Computed values

An ultrathin sheet of Ge2 S3 Se1 was studied in DFT-PBE (remark: doubtful), where its ionization energy equals 5.89 eV.
A sheet of HfZrSe4 was studied in DFT-r2SCAN, where its ionization energy equals 5.94 eV.
Within PBE0@PBE, an ultrathin sheet of Bi1 Sb1 Se3 is found to have an ionization energy of 6.26 eV.
Within HSE06@PBE, a sheet of GeSe (-1.6% uniaxial strain in its plane, at right angles to a shortest lattice vector) (remark: doubtful) is found to have an ionization energy of 6.48 eV.
A sheet of WMoS4 (+2.25% biaxial strain in its plane) was studied in DFT-PBE, where its ionization energy equals 5.70 eV.
An ultrathin sheet of Bi1 Sc3 Se1 Te5 was studied in DFT-r2SCAN (remark: doubtful), where its ionization energy equals 5.29 eV.
Within RPBE, an ultrathin sheet of Mo1 S4 Se2 W2 (strained +2% along both in-plane axes) (remark: doubtful) is found to have an ionization energy of 5.71 eV.
An ultrathin sheet of S1 Sb2 Te2 was studied in LAK (remark: doubtful), where its ionization energy equals 6.05 eV.
Within DFT (LDA), a sheet of Ge2SeTe is found to have an ionization energy of 4.55 eV.
Within DFT-r2SCAN, an ultrathin sheet of Hf1 S1 Te1 (strained -1% along both in-plane axes) is found to have an ionization energy of 4.80 eV.
Within DFT-PBE, a sheet of MoO3 (+1.5% biaxial strain in its plane) is found to have an ionization energy of 8.57 eV.
Within LAK, a sheet of HfZrSn4S12 is found to have an ionization energy of 7.15 eV.
An ultrathin sheet of magnesium indium selenide (MgIn2Se4) was studied in DFT-PBE, where its ionization energy equals 5.06 eV.
An ultrathin sheet of bismuth(III) selenide (Bi2Se3) was studied in HSE06@PBE, where its ionization energy equals 5.96 eV.
Within DFT-PBE, a sheet of PtS2 (+1% biaxial strain in its plane) is found to have an ionization energy of 6.35 eV.
An ultrathin sheet of S3 Se1 Ti2 was studied in DFT-PBE, where its ionization energy equals 6.40 eV.